Simulation summary

Na$_2$In$_2$SnSe$_6$ (space group No. 12) | r2SCAN + spin-orbit coupling | valence spin splitting 0.00 meV | valence spin splitting coefficient α 0.00 eV Å | conduction spin splitting 0.00 meV | conduction spin splitting coefficient α 0.00 eV Å